Compound & Symmetry & Case & Theory & Result \\
\hline
hexagonal Ti$_4$AlSiC$_2$ & P$\bar{6}$m2 & - & DFT (r2SCAN) & electronic DOS in a window of about ±0.4 eV centered on the Fermi energy 0.374 states/eV per atom \\
hexagonal Ti$_3$C$_2$Si & P6$_3$/mmc & substitutional aluminum impurity at the titanium site (Al$_{Ti}$) (6-fold site), substitution level 1/24 & r²SCAN+D3(BJ)-ATM & electronic DOS in a window of about ±0.4 eV centered on the Fermi energy 0.290 states/eV per atom \\
rhombohedral MgCd$_3$STe$_3$ & R3m & - & DD-r²SCANH & calculated largest energy gap near the Fermi level 1.737 eV; calculated gap between the highest occupied and lowest unoccupied levels 1.737 eV \\
WN & Pm-3m & (110) surface, 6.7 Å film & rMS-RPBEl & electronic DOS in a window of about ±0.2 eV centered on the Fermi energy 0.516 states/eV per atom \\
chalcopyrite silver thiogallate & I$\bar{4}$2d & substitutional molybdenum impurity at the gallium site (Mo$_{Ga}$), substitution level 1/10 & r²SCAN+D3(BJ) & net spin magnetic moment per cell 1 μ_B; largest local magnetic moment (spin contribution) 0.628 μ_B \\
rhombohedral Y$_8$FeSb$_3$Te$_3$Se & R$\bar{3}$m & - & DFT (r2SCAN) & electronic DOS in a window of about ±0.4 eV centered on the Fermi energy 0.531 states/eV per atom; energy relative to the composition-weighted average of Y$_8$FeSb$_3$Te$_4$ and Y$_8$FeSb$_3$Se$_4$ in their R$\bar{3}$m forms 43.36 meV atom⁻¹ \\
monoclinic SrAg$_7$Zn$_5$ & C2 & - & DFT (r2SCAN) & electronic DOS in a window of about ±0.4 eV centered on the Fermi energy 0.325 states/eV per atom \\
RbLi2AsCl6 & R-3 & - & MS-B86bl & harmonic average of the effective mass of holes over crystal directions 4.820 m₀ \\